{"compound": "monoclinic GaTe", "space_group": "C2/m", "method": "r2SCAN+rVV10", "static relative permittivity": 11, "experiment": "static permittivity 9.66 (monoclinic, in the basal plane)"}
{"compound": "SmScO3", "space_group": "Pnma", "method": "r2SCAN+rVV10", "static relative permittivity": 23, "experiment": "static permittivity 18 (perovskite, single crystal)"}